* alpha-aluminium oxide, substitutional Os on the Al site (OsAl), charge +1, spin 1, about C1 symmetry, nucleus: Os with 6 O at 1.94 to 2.02 Å, part of the defect and with the most spin: PBEsol on HSE06 geometries (remark: transition-metal guests' couplings missed their lab check; not fully relaxed; much of the isotropic part may be the PAW potential's error; the PAW potential made test molecules' isotropic parts too large; the orbital term is left out, and may be large; the isotropic part lacks core polarization) isotropic part of the ¹⁸⁹Os hyperfine tensor -212 MHz
* C (interstitial) at the CoSi2(111)∥Ti(0001) coincidence interface (CoSi2 termination: Si), 0.86 nm² of interface per solute atom, supercell with 7:12 surface cells, rotation angle 10.9°, in-plane strains in Ti of -2.2% and -2.2%: RPBE (remark: the same calculation in r2SCAN missed its lab check; an idealized interface, with no sites tried inside the Ti; the partner has distorted; it's nearly two separate defects in one place; the fracture surfaces are metastable; the interface was relaxed in a higher electronic state; the conductor would break within itself first) Rice-Wang change in work of separation per solute atom, solute on the CoSi2 fracture surface (negative if embrittling) 3.13 eV
* a free-standing (101) film of 6 cation layers cut from tetragonal (P42/nmc) ZrO2, indexed on a 3.6 × 3.6 × 5.2 Å cell, bare, doped with 1 Mg for Zr and 1 O vacancy per 45 Å² cell, dopants in the middle layers: r2SCAN on r2SCAN+rVV10 geometries (remark: not checked against measurements; the doped film is only metastable; includes a rearrangement of a face) solution energy of Mg taking up rock-salt MgO and giving off monoclinic ZrO2 1.221 eV per Mg, unsigned change in vacuum-level step relative to the undoped film 0.35 eV
* H-terminated Si(110) (one H per surface Si atom), etch step (*Si)Si(OH)3 + HF(g) → *SiH + SiF(OH)3(g) (HF breaking the last Si-Si back bond; once the site has reacted with 2 H2O), in-plane cell area of 1.25 nm²: RPBE//r2SCAN+rVV10 (remark: r2SCAN+rVV10 missed its lab check on barriers) E(TS) − E(adsorbed reactants) 1.52 eV, TS energy relative to isolated reactants 1.30 eV
* first transition state of wet H3PO4 etching of the Si-N bond in Si(NHSiH3)(NH2)2-NH2, a silicon nitride cluster model, with H3O⁺ in the solution, 3 further explicit waters, etchant at 1 mol/L, its parts already together, associative path; at this point: Si-O forms: ωB97M-V/SMD//B3LYP-D4 Wiberg bond order between the central Si and the leaving N 0.86, q_IAO(central Si) 1.78 e, IAO atomic charge on the departing N atom -1.05 e, Wiberg bond order (WBO) of the forming silicon–oxygen bond 0.15
* (101)-oriented alpha-cristobalite SiO2 with a silanol number of 4.9 OH/nm2 (all single silanols), reaction O-AlMe2* + tBuOH → O-AlMe(OtBu)* + CH4 (co-reactant's ligand exchange; following O-H* + AlMe3 → O-AlMe2* + CH4; the grafted Al is bonded to one O and one OH of the surface), simulation cell of area 1.63 nm²: rev-vdW-DF2//r2SCAN+rVV10 (remark: not checked against measurements) reactant adsorption energy (negative if bound) -1.12 eV, reaction energy with reactants and products at infinite separation -1.18 eV, final-state energy with the by-product desorbed, referenced to the isolated reactants (best site found) -1.98 eV, ΔE_rxn from separated reactants to products still adsorbed on the surface -1.43 eV, energy required to desorb the gaseous product 0.25 eV
* the reaction SiH3N(CH3)2* → SiH2N(CH3)2* + H* on Co/Si-terminated CoSi(100) precovered with 3.4 CH2CHCH2 per nm², 1.17 nm² cell: RPBE//rev-vdW-DF2 (remark: the barrier may be too high, as the path starts above the reactants' lowest state; the layer rearranges into a higher form than its reference, and a lower one may exist) saddle-point energy with respect to the gaseous reactant 1.49 eV, change in apparent activation energy relative to the clean surface, both measured from the gas phase 2.21 eV
* pristine In0.5Ga0.5As(110), recoil ejection of Ga from the surface, cell 1.46 nm², 0 K, Ga lying 0.84 Å below the highest atom (3 Ga-As bonds to the surface) recoiling with 11.49 eV at 50° from the outward normal, azimuth random and open, single trajectory: r2SCAN molecular dynamics normal translational energy En of Ga at time 117.13 fs 2.19 eV, normal translational energy En of Ga at time 137.31 fs 1.63 eV, normal translational energy En of Ga at time 164.89 fs 1.09 eV, normal translational energy En of Ga at time 193.82 fs 0.87 eV
* N2 Ta1 Ti1 (I4_1/amd), vacancy-mediated migration of Si, atomically ordered alloy, impurity substituting for nitrogen and paired with a vacant nitrogen site: r2SCAN (remark: this method missed its lab check; diffusion in real samples may be far faster) activation energy of diffusion with equilibrium vacancies, referenced to N2 4.15 eV
* cubic indium(III) phosphide (F-43m), substitutional Au on the In site (AuIn), charge +1, spin 3/2, about Td symmetry, nucleus: P with 4 In at 2.56 to 2.57 Å, 6.42 Å from the atom with the most spin, mean of 12 alike: HSE06 (remark: the ground state is unsure) atomic spin population (Voronoi partitioning) 0.038 electrons, spin-up minus spin-down s occupation in the atom's PAW sphere 0.001 electrons, net p-electron spin within the atom's projector augmented-wave sphere 0.022 electrons
* amorphous Ga-Zn-O with Ga:Zn = 2:1, Zn atom (neighbours O at 1.89, 1.98, 2.01 and 2.18 Å; nearest metal Zn at 2.92 Å; 4.2 Å from the defect) at an O vacancy holding one H (charge 0; as H on metal; the missing O was bonded to 2 Ga and 1 Zn; nearest metals Ga at 1.8 Å, Ga at 1.8 Å, Zn at 2.2 Å, Ga at 3.0 Å and Zn at 3.1 Å): LAK on r2SCAN geometries (remark: a learned potential made the glass; this form is never the stable one in HSE06) s-like net spin within the atom's PAW radius 0.003 electrons, α minus β p-electron population in the atom's PAW sphere 0.000 electrons, on-site d spin population (PAW sphere) 0.004 electrons
* amorphous In-Zn-O with In:Zn = 1:3, Zn atom (bonded to 3 O; to 4 O without the defect; 2.89 Å from the defect) at an O vacancy with one H 3.9 Å away (charge -1; as H on metal; the missing O was bonded to 1 In and 3 Zn; the metals nearest to the vacant site are Zn at 1.5 Å, Zn at 1.7 Å, Zn at 1.8 Å, Zn at 2.6 Å and Zn at 2.9 Å): r2SCAN (remark: such values missed their lab check; a learned potential made the glass; metals trap two of the electrons, and in HSE06 such forms are almost never as stable as charge +1) nuclear quadrupole coupling constant C_Q of ⁶⁷Zn 45.8 MHz, quadrupolar asymmetry parameter ηQ 0.60
* aqueous reaction of HCl with TaO(OH)2-NHTaO(OH)2 (a model cluster for the oxidised surface of tantalum nitride) that breaks the Ta–N bond, 1 M pre-complexed etchant, +3 explicit H2O, new metal-ligand bond forms first: ωB97M-V/SMD//B3LYP-D4 (remark: this method missed its lab check; includes the metal's uptake of water; the metal may hold too few waters; forms with a further bridge, which can be much lower, were left out) relative Gibbs energy of the pre-reactive complex (25 °C, separated reactants as zero) -124.7 kJ/mol, ΔG‡(TS1) vs. separated reactants (Ta–Cl formation, 25 °C) -114.2 kJ/mol, intermediate free energy referenced to the free reactants (bond not yet broken, entering group other than water bonded to the metal, 25 °C) -139.2 kJ/mol, Gibbs free energy of TS2 (Ta–N bond cleavage with H transfer) relative to the separated reactants at 25 °C -92.7 kJ/mol, free energy of the product complex with respect to the isolated reactants at 25 °C -185.3 kJ/mol
* reaction Rh(C2H4)2(acac)* → Rh(C2H4)2* + acac* on Rh(111) precovered with 11.4 Al per nm², 1.57 nm² cell, acac: acetylacetonate: RPBE//rev-vdW-DF2 (remark: the layer has a lower arrangement that the search missed; the surface itself rearranges; the search may have missed a lower arrangement of the layer) saddle-point energy with respect to the gaseous reactant -1.90 eV
* the reactant complex of the gas-phase ligand exchange GaF3 + SiCl4 → GaClF2 + SiCl3F, singlet: ωB97X-D3(BJ) r_Ga–F (bond cleaved in the reaction) 1.75 Å, Mayer bond order of the Ga–F bond broken in the reaction 0.97, r_Si–Cl (bond cleaved in the reaction) 2.09 Å, Mayer bond order of the Si–Cl bond broken in the reaction 1.02, separation of the gallium and chlorine atoms between which the reaction forms a bond 2.50 Å, gallium-chlorine bond order from Mayer analysis for the bond that the reaction forms 0.32
* adsorbed Si2H6 on Mo(321) with preadsorbed Br at 6.3 atoms/nm², A = 1.11 nm²: optB88-vdW//rev-vdW-DF2 (remark: the same calculation in rev-vdW-DF2 missed its lab check on clean surfaces; an adsorbed state may be short-lived; it may split as it lands) adsorption energy, with more negative values meaning stronger binding -0.90 eV, change in adsorption energy relative to the clean surface (positive = weaker binding) 1.63 eV
* vanadium mononitride (VN) (P-6m2), substitutional Hf on the vanadium site (Hf_V), chemical potentials bounded by the elemental phases or spontaneous vacancy formation, competing compounds not considered: optB86b-vdW on r2SCAN geometries (remark: not checked against measurements) solution energy of Hf under V-rich conditions, relative to bulk Hf 0.94 eV, solution energy of Hf under N-rich conditions, relative to bulk Hf -1.79 eV
* rutile TiO2 with 1 In for Ti and 1 Cl for O in 16 formula units, lowest arrangement found, stress-free, space group Cm, the ideal rutile cell's axes a ≤ b: LDA (remark: not checked against measurements; the rutile cell can't hold a distortion that may lower it) lattice parameter a 4.590 Å, lattice parameter b 4.635 Å, cell length c 2.954 Å, V/f.u. 31.41 Å^3, max(abs(α − 90°), abs(β − 90°), abs(γ − 90°)) 1.7 degrees
* amorphous Si2N2O with surface densities of 1.7 NH2, 3.4 OH and 3.4 NH per nm², C atom (bonded to 3 H and In; one of 3 alike) of intact adsorbed InMe3, 0.85 nm⁻² coverage: r2SCAN ΔSCF on r2SCAN+rVV10 geometries (remark: not checked against measurements; one small patch, and a learned potential made the glass; the surface is metastable, as it has a lower form) C 1s CLS (ref.: C bonded to 3 H and In in InMe3 gas) -1.19 eV, initial-state part of the C 1s shift relative to C bonded to 3 H and In in gaseous InMe3 -0.29 eV, core-hole screening contribution to the carbon 1s shift relative to C bonded to 3 H and In in gaseous InMe3 -0.90 eV
* wurtzite gallium(III) nitride (P6_3mc), substitutional Fe on the Ga site paired with substitutional Zn on the Ga site (FeGa–ZnGa), charge 0, spin 2, about C1 symmetry, nucleus: Ga with 4 N at 1.94 to 1.97 Å, 3.21 Å from the atom with the most spin: DD-PBE0 on HSE06 geometries (remark: the isotropic part lacks core polarization) isotropic hyperfine parameter a(⁶⁹Ga) 13.4 MHz, Ga-69 dipolar hyperfine constant A_dip (A∥ = A_iso + 2A_dip) 1.39 MHz
* CO2(ads) → CO(ads) + O(ads) on RuAl(110) with mixed Al/Ru termination: optB88-vdW//rev-vdW-DF2 (remark: not checked against measurements) reaction energy relative to isolated adsorbed species, without coadsorbate interactions -1.66 eV
* Cl_O in amorphous In-Zn oxide (In:Zn = 5:1), O site, d(In–O) = 2.04, 2.11, 2.15 Å in the defect-free cell: HSE06 (relaxed in HSE06) (remark: a learned potential made the glass; not checked against measurements; one site in one model) Fermi level, counted upwards from the conduction band minimum, at which the ion takes two electrons and parts into a neutral O vacancy and a distant ion (charge +1) 0.85 eV
* bare (100)-oriented copper surface, F atom (bonded to C; one of 6 alike) of intact adsorbed hexafluoroacetylacetone (enol), 0.99 nm⁻² coverage: r2SCAN ΔSCF on r2SCAN+rVV10 geometries (remark: its lab check passed, but had no case like this) EB(F 1s) (EF = 0, calibrated to one experimental line) 687.27 eV
* amorphous InGaZnO_x (In/Ga/Zn molar ratio 2/3/1), O atom (neighbours Ga at 1.89 Å (which has 3 O), Ga at 1.98 Å (5 O), Zn at 2.04 Å (4 O), Zn at 2.24 Å (5 O); 3.48 Å from the defect) at an O vacancy holding one H (charge 0; as H on metal; the missing O was bonded to 2 In, 1 Ga and 1 Zn; nearest metals In at 2.0 Å, Zn at 2.2 Å, Ga at 2.4 Å, In at 2.9 Å and Ga at 3.5 Å): r2SCAN (remark: not checked against measurements; a learned potential made the glass; it may ionize in a larger cell; this form is never the stable one in HSE06) ¹⁷O isotropic hyperfine coupling constant -65.0 MHz, ¹⁷O HFC tensor principal value of least magnitude -45.0 MHz, ¹⁷O hyperfine principal value (intermediate in magnitude) -46.0 MHz, largest-magnitude principal component of the oxygen-17 hyperfine interaction -105 MHz